When ordered K0.5Na0.5H2N [Pm] is calculated with PET-OMAD-S (machine-learned potential), the ΔEf is -0.39 eV atom⁻¹.

We ran rMS-RPBEl on NbW [Cmme] and found that its ΔEf is -0.04 eV atom⁻¹.

When SrYGa2 [Amm2] (at the lattice parameters of SrCaGa2) is calculated with optB88-vdW, the average DOS within approximately ±0.2 eV of the Fermi level is 0.786 states/eV per atom and the average electron speed at the Fermi level is 3.071 10⁵ m/s.

When Zn2As3Br [C2/c] is calculated with DFT (PBEsol), the lowest zone-center optical phonon frequency (negative if imaginary) is 46.95 cm^-1, the direction-averaged optical dielectric constant is 10.97, the lattice thermal conductivity at 300 K, averaged over x, y and z is 3.759 W m⁻¹ K⁻¹, the directionally averaged lattice thermal conductivity at 300 K without isotope scattering is 3.787 W m⁻¹ K⁻¹ and the mean long-wavelength refractive index is 3.312.

When Ba2MgIn3 [Cm] ((001)-plane biaxial strain: -0.75%) is calculated with mBEEF, the average DOS within approximately ±0.2 eV of the Fermi level is 0.485 states/eV per atom.

We ran HSE06+BSE on strontium aluminum niobate [I4/m] and found that its binding energy of the first direct exciton is 0.749 eV and its refractive index n at 589 nm with electron-hole interaction is 2.193.

We ran SOGGA on Ba2AuCu2 [R-3m] (remark: doubtful) and found that its average DOS within approximately ±0.2 eV of the Fermi level is 0.760 states/eV per atom.

When Fr2AgGaF6 [Fm-3m] ((111)-plane biaxial strain: -0.75%) is calculated with HSE06 hybrid DFT, the lowest zone-center optical phonon frequency (negative if imaginary) is 56.79 cm^-1.